Simulation summary

CdSn4Te5 (space group I4/mmm), (001) surface, 15.5 Å film
functional: HSE06
density of states within about 0.2 eV of the Fermi energy: 0.116 states/eV per atom

tetragonal Ti<sub>5</sub>Pt<sub>3</sub> (space group P-4m2, #115), cobalt dopant on a platinum site (CoPt) (12-fold site), 1/12 substitution
functional: PBEsol
density of states within about 0.4 eV of the Fermi energy: 0.880 states/eV per atom

Mg4FeRh5 (space group P4/mmm), (101) surface, 6.0 Å film
functional: r2SCAN
work function φ: 3.73 eV

monoclinic Hg<sub>3</sub>SSe<sub>2</sub> (space group Cc, #9), (010) slab, film 19.3 angstroms in thickness
functional: HSEsol
IP: 5.80 eV

monoclinic Si (space group C2/m, #12), (100) slab, H-terminated 12.0 Å slab
functional: HSE06
theoretical band gap: 1.60 eV
experiment: bulk Si (Fd-3m): band gap 1.1 eV (bulk)

rhombohedral Fe<sub>3</sub>Ni (space group R-3m, #166), neutral nickel vacancy defect (VNi), supercell of 32 atoms
functional: PBEsol+DMFT
maximum PM-phase persistent d-shell moment: 2.151 Bohr magnetons
maximum instantaneous local moment of a d shell: 2.562 Bohr magnetons

trigonal Y<sub>3</sub>Ni<sub>2</sub>AuIn<sub>3</sub> (space group P31m, #157), neutral oxygen interstitial defect (O<sub>i</sub>), 27 atoms per supercell, pure elements as reference
functional: r2SCAN+rVV10
ΔE<sub>f</sub>: -4.43 eV

monoclinic AgSbO<sub>3</sub> (space group C2/m, #12), neutral silver-on-antimony antisite (AgSb), 30 atoms per supercell, pure elements as reference
functional: r2SCAN
ΔE<sub>f</sub>: 6.51 eV